Simulation summary

formula; symmetry; functional; result
AlYGeO5; No. 55; DFT (r2SCAN); volume 10.6 Å3/atom
Ti3Ac2O9; No. 140; DFT (r2SCAN); magnetic moment per atom 0.00 μB/atom
AlCo2Ge; No. 225; DFT (r2SCAN); "D_calc 7.85 g/cm^3; energy above the convex hull of competing phases 56 meV atom⁻¹; cohesive energy per atom 4.50 eV/atom; D(E_F) 0.27 per eV per atom"
CaLaBiO2F4; I4mm; PBE0; volume 15.1 Å3/atom